Calculations on monoclinic ordered GaGeTe0.25S0.75 in Pm, #6 with hybrid DFT (HSE06) (remark: doubtful: it includes the strain energy of another functional's geometry) yield a mixing energy relative to GaGeTe and GaGeS in the R-3m structure of 6.976 meV/atom.